{"compound": "amorphous mixed oxide of indium, gallium and zinc in the atomic proportions 1:2:1", "system": "H atom (neighbours Ga at 1.69 Å (which has 4 O), In at 2.23 Å (4 O); nearest O at 2.56 and 2.69 Å) at an O vacancy holding one H (charge 0; as H on metal; the missing O was bonded to 2 In, 1 Ga and 1 Zn; nearest metals In at 1.7 Å, Zn at 1.9 Å, Ga at 2.5 Å, In at 2.7 Å and Zn at 3.9 Å)", "method": "LAK on r2SCAN geometries", "remark": "a learned potential made the glass; this form is never the stable one in HSE06", "l = 0 component of the spin population in the atom's PAW augmentation sphere [electrons]": 0.034}
{"compound": "amorphous InGaZnO4", "system": "In atom (neighbours O at 2.05, 2.10, 2.13, 2.18 and 2.28 Å; nearest metal Zn at 3.01 Å; 4.69 Å from the defect) at an O vacancy (charge +1; the missing O was bonded to 3 In and 1 Zn; nearest metals Zn at 1.8 Å, In at 2.2 Å, In at 2.4 Å, In at 2.5 Å and Zn at 3.0 Å)", "method": "DFT (r2SCAN)", "remark": "a learned potential made the glass; this form is never the stable one in HSE06", "l = 0 component of the spin population in the atom's PAW augmentation sphere [electrons]": 0.002, "α minus β p-electron population in the atom's PAW sphere [electrons]": 0.001, "local d spin magnetization in the PAW sphere [electrons]": 0.001}
{"compound": "amorphous mixed oxide of indium, gallium and zinc in the atomic proportions 2:3:1", "system": "O atom (neighbours Ga at 1.96 Å (which has 4 O), Ga at 2.00 Å (5 O), Zn at 2.01 Å (4 O), In at 2.31 Å (6 O); 2.58 Å from the defect) at interstitial H (charge 0; as H on metal; nearest metals Zn at 1.9 Å, Zn at 1.9 Å, In at 2.8 Å, In at 3.0 Å and Ga at 3.2 Å)", "method": "DFT (r2SCAN)", "remark": "a learned potential made the glass; this form is never the stable one in HSE06", "l = 0 component of the spin population in the atom's PAW augmentation sphere [electrons]": 0.004, "α minus β p-electron population in the atom's PAW sphere [electrons]": 0.075}
{"compound": "In-Zn-O in the amorphous phase (In:Zn at. ratio 1:1)", "system": "Zn atom (neighbours O at 1.95, 1.97, 1.97 and 2.21 Å; H at 1.83 Å; nearest metal Zn at 2.83 Å; 1.83 Å from the defect) at interstitial H (charge 0; as H on metal; nearest metals Zn at 1.8 Å, Zn at 1.8 Å, In at 2.9 Å, In at 3.0 Å and Zn at 3.2 Å)", "method": "LAK on r2SCAN geometries", "remark": "a learned potential made the glass; the structure isn't a minimum in HSE06; this form is never the stable one in HSE06", "l = 0 component of the spin population in the atom's PAW augmentation sphere [electrons]": -0.009, "α minus β p-electron population in the atom's PAW sphere [electrons]": 0.003, "local d spin magnetization in the PAW sphere [electrons]": 0.055}
{"compound": "amorphous Ga-Zn oxide (Ga:Zn = 1:2)", "system": "H atom (neighbours Ga at 1.55 Å (which has 3 O); nearest O at 2.65 and 2.82 Å) at an O vacancy holding one H (charge 0; as H on metal; the missing O was bonded to 3 Ga; nearest metals Ga at 1.7 Å, Ga at 1.9 Å, Ga at 2.1 Å, Zn at 2.6 Å and Zn at 3.4 Å)", "method": "DFT (r2SCAN)", "remark": "a learned potential made the glass; it may ionize in a larger cell; this form is never the stable one in HSE06", "l = 0 component of the spin population in the atom's PAW augmentation sphere [electrons]": 0.014}
{"compound": "amorphous mixed oxide of indium, gallium and zinc in the atomic proportions 1:1:2", "system": "Ga atom (neighbours O at 1.82, 1.83 and 1.84 Å; nearest metal Zn at 2.82 Å; 1.81 Å from the defect) with the most spin in its sphere at an O vacancy holding one H (charge 0; as H on metal; the missing O was bonded to 1 Ga and 3 Zn; nearest metals Zn at 1.8 Å, Ga at 1.8 Å, Zn at 2.9 Å, Zn at 3.4 Å and Zn at 3.4 Å)", "method": "LAK on r2SCAN geometries", "remark": "a learned potential made the glass; this form is never the stable one in HSE06", "l = 0 component of the spin population in the atom's PAW augmentation sphere [electrons]": 0.049, "α minus β p-electron population in the atom's PAW sphere [electrons]": 0.077, "local d spin magnetization in the PAW sphere [electrons]": 0.014}
{"compound": "Ga-Zn-O in the amorphous phase (Ga:Zn at. ratio 1:5)", "system": "Zn atom (neighbours O at 1.91, 1.94, 1.97 and 2.02 Å; nearest metal Zn at 2.97 Å; 3.43 Å from the defect) at an O vacancy (charge +1; the missing O was bonded to 2 Ga and 1 Zn; nearest metals Ga at 1.6 Å, Zn at 1.8 Å, Ga at 2.1 Å, Zn at 3.4 Å and Zn at 3.4 Å)", "method": "LAK on r2SCAN geometries", "remark": "a learned potential made the glass; this form is never the stable one in HSE06", "l = 0 component of the spin population in the atom's PAW augmentation sphere [electrons]": -0.002, "α minus β p-electron population in the atom's PAW sphere [electrons]": -0.003, "local d spin magnetization in the PAW sphere [electrons]": 0.002}
{"compound": "Ga-Zn-O in the amorphous phase (Ga:Zn at. ratio 2:1)", "system": "Ga atom (neighbours O at 1.85, 1.86, 1.99, 2.02 and 2.05 Å; nearest metal Ga at 2.72 Å; 2.43 Å from the defect) at an O vacancy (charge +1; the missing O was bonded to 2 Ga and 1 Zn; nearest metals Ga at 1.9 Å, Zn at 2.3 Å, Ga at 2.4 Å, Ga at 2.9 Å and Ga at 3.3 Å)", "method": "LAK on r2SCAN geometries", "remark": "a learned potential made the glass; this form is never the stable one in HSE06", "l = 0 component of the spin population in the atom's PAW augmentation sphere [electrons]": 0.002, "α minus β p-electron population in the atom's PAW sphere [electrons]": 0.002, "local d spin magnetization in the PAW sphere [electrons]": 0.002}
{"compound": "In-Ga-O in the amorphous phase (In:Ga at. ratio 1:5)", "system": "In atom (neighbours O at 2.08, 2.08, 2.09, 2.17 and 2.19 Å; nearest metal Ga at 3.23 Å; 5.86 Å from the defect) at an O vacancy holding one H (charge 0; as H on metal; the missing O was bonded to 1 In and 2 Ga; nearest metals Ga at 1.8 Å, In at 2.1 Å, Ga at 2.7 Å, Ga at 3.5 Å and Ga at 3.6 Å)", "method": "DFT (r2SCAN)", "remark": "a learned potential made the glass; it may ionize in a larger cell; this form is never the stable one in HSE06", "l = 0 component of the spin population in the atom's PAW augmentation sphere [electrons]": 0.007, "α minus β p-electron population in the atom's PAW sphere [electrons]": 0.001, "local d spin magnetization in the PAW sphere [electrons]": 0.000}
{"compound": "amorphous In-Ga-Zn oxide (In:Ga:Zn = 1:3:6)", "system": "Zn atom (neighbours O at 1.92, 1.97 and 1.98 Å; nearest metal Zn at 2.99 Å; 1.75 Å from the defect) at an O vacancy (charge +1; the missing O was bonded to 1 Ga and 2 Zn; nearest metals Zn at 1.8 Å, Ga at 1.8 Å, Ga at 2.8 Å, Zn at 2.9 Å and Zn at 3.4 Å)", "method": "LAK on r2SCAN geometries", "remark": "a learned potential made the glass; it may ionize in a larger cell; this form is never the stable one in HSE06", "l = 0 component of the spin population in the atom's PAW augmentation sphere [electrons]": 0.056, "α minus β p-electron population in the atom's PAW sphere [electrons]": 0.047, "local d spin magnetization in the PAW sphere [electrons]": 0.001}
{"compound": "amorphous mixed oxide of indium, gallium and zinc in the atomic proportions 2:1:1", "system": "H atom (neighbours Zn at 1.69 Å (which has 4 O), In at 2.07 Å (5 O); nearest O at 2.32 and 2.45 Å) at interstitial H (charge 0; as H on metal; nearest metals Zn at 1.7 Å, In at 2.1 Å, Zn at 2.6 Å, In at 2.8 Å and In at 3.0 Å)", "method": "DFT (r2SCAN)", "remark": "a learned potential made the glass; the structure isn't a minimum in HSE06; this form is never the stable one in HSE06", "l = 0 component of the spin population in the atom's PAW augmentation sphere [electrons]": 0.144}
{"compound": "amorphous In-Ga-Zn oxide (In:Ga:Zn = 2:1:2)", "system": "Zn atom (neighbours O at 1.89, 1.91 and 1.98 Å; nearest metal Ga at 2.88 Å; 1.9 Å from the defect) at an O vacancy (charge +1; the missing O was bonded to 1 In, 1 Ga and 1 Zn; nearest metals Ga at 1.7 Å, Zn at 1.9 Å, In at 2.1 Å, Zn at 3.3 Å and In at 3.4 Å)", "method": "DFT (r2SCAN)", "remark": "a learned potential made the glass; this form is never the stable one in HSE06", "l = 0 component of the spin population in the atom's PAW augmentation sphere [electrons]": 0.022, "α minus β p-electron population in the atom's PAW sphere [electrons]": 0.038, "local d spin magnetization in the PAW sphere [electrons]": 0.018}
{"compound": "In-Zn-O in the amorphous phase (In:Zn at. ratio 1:2)", "system": "In atom (neighbours O at 2.07, 2.08, 2.11, 2.16 and 2.16 Å; nearest metal Zn at 3.03 Å; 4.54 Å from the defect) at interstitial H (charge 0; as H on metal; nearest metals Zn at 1.7 Å, Zn at 1.8 Å, Zn at 2.9 Å, In at 3.1 Å and Zn at 3.2 Å)", "method": "HSE06 on r2SCAN geometries", "remark": "a learned potential made the glass; this form is never the stable one in HSE06", "l = 0 component of the spin population in the atom's PAW augmentation sphere [electrons]": -0.002, "α minus β p-electron population in the atom's PAW sphere [electrons]": 0.000, "local d spin magnetization in the PAW sphere [electrons]": 0.002}
{"compound": "amorphous mixed oxide of indium, gallium and zinc in the atomic proportions 4:1:1", "system": "In atom (neighbours O at 2.04, 2.05, 2.05 and 2.09 Å; nearest metal Zn at 3.24 Å; 4.51 Å from the defect) at an O vacancy (charge +1; the missing O was bonded to 1 In, 1 Ga and 2 Zn; nearest metals Ga at 1.7 Å, Zn at 2.3 Å, In at 2.4 Å, Zn at 2.5 Å and Zn at 3.3 Å)", "method": "HSE06 on r2SCAN geometries", "remark": "a learned potential made the glass; it may ionize in a larger cell; this form is never the stable one in HSE06", "l = 0 component of the spin population in the atom's PAW augmentation sphere [electrons]": 0.002, "α minus β p-electron population in the atom's PAW sphere [electrons]": 0.001, "local d spin magnetization in the PAW sphere [electrons]": 0.000}
{"compound": "amorphous Ga-Zn oxide (Ga:Zn = 1:1)", "system": "Ga atom (neighbours O at 1.86, 1.88 and 1.94 Å; nearest metal Zn at 2.77 Å; 3.88 Å from the defect) with the most spin in its sphere at an O vacancy holding one H (charge 0; as H on metal; the missing O was bonded to 1 Ga and 3 Zn; nearest metals Zn at 2.0 Å, Zn at 2.0 Å, Ga at 2.0 Å, Zn at 2.1 Å and Zn at 3.6 Å)", "method": "HSE06 on r2SCAN geometries", "remark": "a learned potential made the glass; this form is never the stable one in HSE06", "l = 0 component of the spin population in the atom's PAW augmentation sphere [electrons]": 0.105, "α minus β p-electron population in the atom's PAW sphere [electrons]": 0.094, "local d spin magnetization in the PAW sphere [electrons]": 0.017}
{"compound": "amorphous mixed oxide of indium, gallium and zinc in the atomic proportions 2:1:3", "system": "Zn atom (neighbours O at 1.86, 1.91 and 1.99 Å; H at 1.71 Å; nearest metal Zn at 2.69 Å; 1.71 Å from the defect) at interstitial H (charge 0; as H on metal; nearest metals Zn at 1.7 Å, Zn at 1.8 Å, Zn at 2.1 Å, Zn at 3.5 Å and Ga at 3.5 Å)", "method": "HSE06 on r2SCAN geometries", "remark": "a learned potential made the glass; the structure isn't a minimum in HSE06; this form is never the stable one in HSE06", "l = 0 component of the spin population in the atom's PAW augmentation sphere [electrons]": -0.007, "α minus β p-electron population in the atom's PAW sphere [electrons]": 0.017, "local d spin magnetization in the PAW sphere [electrons]": 0.043}